Calculated properties

We ran DFT (PBE) on Ni3PtCo3Fe [P-4m2, #115] ([001] axis strained uniaxially by -0.8%) and found that its total magnetic moment per atom is 1.24 μB per atom.
We ran DFT (r2SCAN) on RuCa2O4 [Cmce, #64] ((001) biaxial strain, ε = +2%) and found that its total magnetic moment per atom is 0.29 μB per atom.
When FePbGeTaO6 [F-43m, #216] is calculated with DFT (PBE), the total magnetic moment per atom is 0.50 μB per atom.
When L12 NiFe3 is calculated with DFT (PBE), the total magnetic moment per atom is 2.09 μB per atom.
When Ni3Si [Pm-3m, #221] (in the Ni3Ge lattice) is calculated with revTPSS, the total magnetic moment per atom is 0.00 μB per atom.
When Fe4CdZnO8 [F-43m, #216] is calculated with DFT (PBEsol) (remark: not the ground state), the total magnetic moment per atom is 1.16 μB per atom.
We ran PBE+U on CoCa2Si2O7 [P-421m, #113] and found that its total magnetic moment per atom is 0.00 μB per atom.
We ran revPBE on Sn2Co3Ag3 [P4mm, #99] and found that its total magnetic moment per atom is 0.50 μB per atom.
When MnCo2Fe [C2/m, #12] is calculated with DFT (PBEsol), the total magnetic moment per atom is 2.02 μB per atom.
When RuHfSr2O6 [C2/m, #12] is calculated with DFT-LDA, the total magnetic moment per atom is 0.19 μB per atom.
We ran DFT-LDA on SnVS2Se2 [P3m1, #156] ((0001) biaxial strain, ε = -1%) and found that its total magnetic moment per atom is 0.17 μB per atom.
When KCrAs2S7 [C2] (+1.6% biaxial strain in the (001) plane) is calculated with DFT (PBE), the total magnetic moment per atom is 0.27 μB per atom.
We ran DFT (PBE) on Ga3Cd2CoHo [P-4m2, #115] ((001) biaxial strain, ε = +3%) and found that its total magnetic moment per atom is 0.51 μB per atom.
We ran TPSS on Ni2Pt3Fe5 [P4/mmm, #123] (under 5 GPa) and found that its total magnetic moment per atom is 1.66 μB per atom.
We ran PBE+U on FeKRbF4 [P4/mmm, #123] and found that its total magnetic moment per atom is 0.00 μB per atom.
We ran TPSS on Mn2PCl [P3m1, #156] (AFM, alternating (0001) planes) and found that its total magnetic moment per atom is 0.43 μB per atom.
When FeMnSr2O6 [P4/mmm, #123] ((001) biaxial strain, ε = +1.5%) is calculated with DFT (PBE), the total magnetic moment per atom is 0.68 μB per atom.
We ran DFT (PBEsol) on CuRhCo6Ta4 [Cm, #8] (under 4.5 GPa) and found that its total magnetic moment per atom is 0.17 μB per atom.
When RuZrSr2O6 [P4/mmm, #123] is calculated with r2SCAN+rVV10 (remark: doubtful), the total magnetic moment per atom is 0.22 μB per atom.
When NiPdMnFe [Pmmm, #47] is calculated with PW91, the total magnetic moment per atom is 1.83 μB per atom.
When Cd3Mn3O8 [C2/m, #12] ([010] axis strained uniaxially by -0.75%) is calculated with DFT (PBEsol), the total magnetic moment per atom is 0.71 μB per atom.
When Bi2MnSr [I-4m2, #119] ([110] axis strained uniaxially by +1.5%) is calculated with DFT (PBEsol), the total magnetic moment per atom is 0.00 μB per atom.
We ran DFT (PBEsol) on TiTaO4 [Cmmm] (at 2.5 GPa) and found that its total magnetic moment per atom is 0.09 μB per atom.
When perovskite MnRbF3 [Pm-3m, #221] ((001) biaxial strain, ε = -1%) is calculated with DFT (PBEsol), the total magnetic moment per atom is 0.00 μB per atom.